| formula | space group | case | theory | volume [Å3/atom] |
|---|---|---|---|---|
| Pb2ZrTiO6 (lead zirconate titanate 50/50) | I4mm | uniaxially strained by +1.6% along [001] | DFT-PBEsol | 13.4 |